ordered Ge0.25Si0.75 in R3m, no. 160, under 3 GPa / PBEsol / volume: 20.1 Å³ per atom